First-principles data

Q: What does LDA give for Sr4ZnCdGe4O2S12 (No. 81) (remark: doubtful: it includes the strain energy of another functional's geometry)?
A: The mixing energy relative to Sr2ZnGe2OS6 and Sr2CdGe2OS6 in the P-421m structure is 0.866 meV atom⁻¹.